Simulation summary

## InGaZnO$_4$ (amorphous, 6.9 surface OH per nm²), surface Ga atom (bonded to 3 O, and to F of the adsorbate; 1.5 Å below the adsorbate-free surface's top heavy atom) beside reacted NF3 (split into FNO (with O from the slab, with no bond to the surface), F (on Ga and Zn) and F (on Ga)), coverage = 0.86/nm2
HSE06 ΔSCF on r²SCAN+rVV10 geometries results
remark: its lab check passed, but had no case like this; one small patch, and a learned potential made the glass; the surface is metastable, as it has a lower form; its calibration, in a metal, may not carry over; other products may be lower
core-level Ga 2p3/2 binding energy (from the vacuum level of the adsorbate-free surface, calibrated to one measured line): 1122.66 eV